In5N2P2As (I-4m2) (+2% (001) biaxial strain, out-of-plane dimension fixed) was studied in PBEsol, where its strain energy equals 9.024 meV atom⁻¹ and its ⟨σ∥⟩ (tension positive) equals 3.357 GPa.

Within PBEsol, CdMnSe2 (Pm) (+1% biaxial strain parallel to (100)) is found to have a maximum site-projected spin moment of 4.049 μB, a strain energy of 1.224 meV atom⁻¹ and a ⟨σ∥⟩ (tension positive) of 0.822 GPa.